DFT results

With DFT-PBE, we obtain for InIO3 in P63 (remark: doubtful) a volume per atom of 16.4 A^3/atom. Calculations on PdAuPb4 in I422 (biaxially strained by +2.4% in the (001) plane) with DFT (r2SCAN) yield a volume per atom of 25.5 A^3/atom.